Simulation summary

Formula & Space group & Method & Lowest zone-centre optic mode frequency (negative when imaginary) [cm^-1] \\
\hline
TiNb6 & I4/mmm & SevenNet-l3i5 (machine-learned potential) & 35.72 \\
Y2Pd3ZnSi4 & P-4m2 & PET-OMAD-S (machine-learned potential) & 73.13 \\
CoPt3 & I4/mmm & PBEsol & 108.3 \\
Co4Mn3Fe & Im-3m & PBEsol & 180.1 \\